Calculated properties

## trigonal Ge3C (P3m1), +2.4% biaxial strain in the (10-10) plane, other dimensions held
PET-OMAD-S (machine-learned potential) results
energy relative to the unstrained structure: 13.44 meV/atom
mean in-plane stress σ∥ (positive = tensile): 5.013 GPa

## hexagonal ZrSiC2 (P63mc)
revPBE results
theoretical energy band gap: 0.93 eV